First-principles data

Calculations on the reaction Ru(dmbd)(CO)3* → Ru(CH3C(CH2)C(CH2)CH2)(CO)3* + H* on Ru(10-15) precovered with 11.8 H per nm² (1.69 nm² cell, dmbd: 2,3-dimethylbutadiene) with harmonic transition-state theory on optB88-vdW//rev-vdW-DF2 (remark: the same calculation in rev-vdW-DF2 missed its lab check on clean surfaces' barriers; an adsorbed state may be short-lived; it may split as it lands; may be too fast, as any rise to the separated fragments isn't counted) yield a 200 °C forward rate constant, log10(k/s⁻¹) of -4.6, a 300 °C forward rate constant, log10(k/s⁻¹) of -1.7 and a 400 °C forward rate constant, log10(k/s⁻¹) of 0.3.
Calculations on a pair made of Y incorporated on the Hf sublattice and Y incorporated on the Hf sublattice in ferroelectric orthorhombic hafnium oxide (charge -1, spin 1/2, about C1 symmetry, nucleus: O with 3 Hf at 2.05 to 2.28 Å, 2.37 Å from the atom with the most spin) with HSE06 (remark: this charge is never the stable one; the electron may be partly the host's own) yield a smallest-magnitude principal value of the ¹⁷O hyperfine tensor of 4.50 MHz, an intermediate-magnitude principal value of the ¹⁷O hyperfine tensor of 5.28 MHz, a ¹⁷O principal hyperfine coupling constant (largest in magnitude) of -120 MHz and a core-polarization contribution to the ¹⁷O isotropic hyperfine coupling constant of 35.7 MHz.
Calculations on one HF molecule on free-standing graphene with a V2 defect whose 4 edge carbons are exchanged for N with rev-vdW-DF2 on r2SCAN+rVV10 geometries (remark: r2SCAN+rVV10 missed its lab check on the few such cases measured) yield a physisorption energy (negative if bound) of -0.660 eV.
Calculations on charge-compensated Ga-doped tetragonal ZrO2 (P42/nmc) with Ga on 6.25% of cation sites and vacancies on 1.56% of O sites (Zr30Ga2O63 SQS supercell, one configuration, matched to the polar phase's (111) plane at -3% biaxial strain, own lowest-energy orientation) with r²SCAN (remark: not checked against measurements; the tetragonal cell has distorted in this method) yield a maximum pseudocubic lattice parameter of 5.296 angstrom.
Calculations on a W atom (in F5W; bonded to 5 F, and to O of the surface) of the adsorbed product of the step O-H* + WF6 → O-WF5* + HF on amorphous Al2O3 surface at a coverage of 7.2 OH per nm² (surface concentration Γ = 0.90 nm⁻²) with r2SCAN ΔSCF on r2SCAN+rVV10 geometries (remark: not checked against measurements; one small patch, and a learned potential made the glass; the surface is metastable, as it has a lower form; the product may have lower forms; less sure, as electrons probably drifted into a level that the hole pulls down; less sure for a transition metal in a compound) yield a XPS chemical shift of W 4f7/2 vs. W bonded to 6 F in WF6(g) of -3.14 eV and a core-hole screening part of the W 4f7/2 CLS relative to W coordinated to 6 F in an isolated WF6 molecule of -1.29 eV.
With ωB97M-V//r2SCAN+rVV10, we obtain for SiMe3Cl adsorbed on bare tetragonal SrTiO3(001), SrO-ended (coverage 0.83 per nm², reacted: split into SiC3H9 (on O) and Cl (on Sr), 1 Si-Cl bond opened) (remark: not checked against measurements; the real surface's reconstruction is left out; other products may be lower) an energy change on reactive adsorption of the gas-phase molecule (negative if exothermic) of -2.89 eV.
Calculations on the reaction H2O(g) → O(surface) + H2(g) on Rh(111) surface carrying 12.1 adsorbed oxygen atoms per nm², with no termination before adsorption (0.75 nm^2 surface supercell) with r2SCAN+rVV10 (remark: this method missed its lab check; a rebuilt layer, which a real surface needn't reach; r2SCAN+rVV10's magnetism here may be an artefact) yield an average ΔE of reaction over the coverage range from zero to the present coverage of 0.72 eV.
Calculations on a Ga atom (bonded to 4 O; 3.82 Å from the defect) at interstitial H (charge -1; as a hydroxyl; nearest metals Zn at 2.4 Å, In at 2.5 Å, Zn at 2.7 Å, In at 2.9 Å and In at 3.0 Å) in amorphous 2:1:2 indium-gallium-zinc oxide with r²SCAN (remark: not checked against measurements; a learned potential made the glass; it may ionize in a larger cell; metals trap two of the electrons, and in HSE06 such forms are almost never as stable as charge +1; without the cell's charged background, about 0.2 eV higher per unit of positive charge; with the core hole its sign may differ) yield a Ga 1s XPS binding energy shift (initial-state approximation) referenced to the mean of all Ga sites in the defect-free film of -0.27 eV and an initial-state gallium 1s core-electron binding energy minus that of the same atom without the defect of -0.37 eV.